gaseous Mo(PF3)4⁻ (anion of: tetrakis(trifluorophosphine)molybdenum) was studied in ωB97M-V//ωB97X-D3(BJ), where its lowest-energy spin multiplicity equals 2.

Within r2SCAN, the Mo-B pair (Mo on Cu's site and interstitial B) in Cu (Fm-3m) (108-site supercell, 2.01 Å apart, sharing 4 host neighbours, B beside 5 Cu) is found to have a minimum B-Cu distance of 1.92 Å.

the product complex of the gas-phase protolysis Rh(C2H4)2(acac) + CH3OH → Rh(C2H4)2(CH3O) + Hacac (singlet; Hacac: acetylacetone (enol), acac: acetylacetonate) was studied in r2SCAN-D4//ωB97X-D3(BJ) (remark: not checked against measurements), where its enthalpy minus the summed enthalpies of the isolated reactants, all at 298 K equals 46.5 kJ mol⁻¹.

Within transition-state theory on PBE0-D3(BJ) on r2SCAN+rVV10 geometries, one H2 molecule in MgSiO$_{3}$ in non-crystalline form (remark: not checked against measurements; a learned potential made the glass; uncertain by an order of magnitude or more; a real film may be far more permeable; in some cells counted from a lower form of the glass, or a lower path may be missing) is found to have a base-10 logarithm of the dilute-gas permeability P in mol/(m s Pa) at 25 °C, median across 5 cells of -35.9, a base-10 logarithm of the dilute-gas permeability P in mol/(m s Pa) at 200 °C, median across 5 cells of -27.6, a base-10 logarithm of the dilute-gas permeability P in mol/(m s Pa) at 400 °C, median across 5 cells of -23.4 and a base-10 logarithm of the dilute-gas permeability P in mol/(m s Pa) at 900 °C, median across 5 cells of -19.1.

Within ωB97M-V//r2SCAN+rVV10, an inhibitor layer of acetic acid (bound by AcOH + OH* → C2H3O2* + H2O) on a-MoO$_{3}$ surface (4.1 OH nm⁻²) representing the native oxide of molybdenum (lateral cell area: 1.46 nm²) (remark: r2SCAN+rVV10 missed its lab check on layers' densities and losses; one patch of a glass that a learned potential made; the full layer is unfavourable at 200 °C and 100 Pa) is found to have a maximum coverage before sites run out or added molecules gain over 0.6 eV less than the first of 4.1 molecules per nm².

Ni on Si's site at the C core of the basal 30° Shockley partial in hexagonal SiC (#186) (4H polytype, Burgers vector 1/3⟨1-100⟩, line along ⟨11-20⟩, glide plane (0001), core structure: glide set, with its core atoms paired along the line, one defect per 12.3 Å of line) was studied in HSE06 on r2SCAN geometries (remark: the same calculation in r2SCAN missed its lab check in Si), where its binding energy to the dislocation in charge state -1 (positive = attractive) equals 1.26 eV and its binding energy to the dislocation in charge state 0 (positive = attractive) equals 1.61 eV.

gas-phase negative ion formation via e⁻ + AlCl3 → AlCl2 + Cl⁻ was studied in CCSD(T)//ωB97X-D3(BJ) (remark: not checked against measurements), where its thermochemical threshold at 0 K equals 1.44 eV.

the gas-phase EI fragmentation pathway SnFCl$_{2}$ + e⁻ → SnCl$_{2}$ + F⁺ + 2e⁻ was studied in PBE0-D3(BJ)//ωB97X-D3(BJ) (remark: not checked against measurements), where its thermochemical threshold at 0 K equals 20.27 eV.